amorphous In-Ga oxide (In:Ga = 1:1), O atom (bonded to 1 In and 3 Ga at 1.89 to 2.43 Å), defect-free, quenched sample 5 | HSE06 on r2SCAN geometries (remark: such values missed their lab check; a learned potential made the glass) | ¹⁷O quadrupolar coupling constant C_Q: -2.68 MHz
amorphous gallium-zinc oxide (1:5 Ga:Zn), O atom (bonded to 4 Zn at 1.96 to 2.00 Å) (the higher in coupling of 2 such), defect-free, quenched sample 4 | HSE06 on r2SCAN geometries (remark: such values missed their lab check; a learned potential made the glass; the sign means little, as η is near 1) | ¹⁷O quadrupolar coupling constant C_Q: -1.64 MHz
amorphous indium-zinc oxide (1:2 In:Zn), O atom (bonded to 3 In and 1 Zn; 3.19 Å from the defect) at an O vacancy holding one H (charge +1; as H on metal; the missing O was bonded to 2 In and 2 Zn; nearest metals Zn at 2.0 Å, In at 2.1 Å, Zn at 2.1 Å, In at 2.5 Å and Zn at 2.9 Å) | r2SCAN (remark: such values missed their lab check; a learned potential made the glass) | ¹⁷O quadrupolar coupling constant C_Q: -3.44 MHz | asymmetry parameter of the nuclear quadrupole interaction: 0.59
a-InGaZnO (In:Ga:Zn = 3:1:1), O atom (bonded to 3 In and 1 Ga; 3.98 Å from the defect) at interstitial H (charge -1; as H on metal; nearest metals In at 1.9 Å, In at 2.2 Å, Ga at 2.8 Å, Zn at 2.9 Å and In at 2.9 Å) | r2SCAN (remark: such values missed their lab check; a learned potential made the glass; usually not the lowest form at this charge) | ¹⁷O quadrupolar coupling constant C_Q: -1.45 MHz | asymmetry parameter of the nuclear quadrupole interaction: 0.34